Simulation summary

With HSEsol, we obtain for La2BeO4 in Pnma a calculated band gap of 5.14 eV. Calculations on NbTaBaNaO$_5$N in P4mm with r²SCAN+rVV10 yield an energy of formation of -2.72 eV per atom.